{"compound": "InGaZnO4 in the amorphous state", "system": "O atom (bonded to 1 Ga and 2 Zn; to 1 Ga and 3 Zn without the defect; 2.68 Å from the defect) at an O vacancy (charge +2; the missing O was bonded to 1 Ga and 2 Zn; nearest metals Zn at 2.6 Å, Zn at 2.8 Å, Zn at 2.9 Å, Ga at 2.9 Å and Ga at 3.5 Å)", "method": "LAK on r2SCAN geometries", "remark": "such values missed their lab check; a learned potential made the glass", "quadrupole coupling C_Q of ¹⁷O [MHz]": 4.18}